DFT results

When tetragonal Ca₂MnVO₆ (space group P4/mmm) is calculated with PBEsol (remark: doubtful: it includes the strain energy of another functional's geometry), the ΔHf is -2.61 eV atom⁻¹.
Measurements on ZrSiO4 (I41/amd) find a formation enthalpy of -2033.4 kJ/mol (zircon). We ran PBEsol on ZrSiO4 (space group I41/amd) and found that its ΔHf is -3.25 eV atom⁻¹.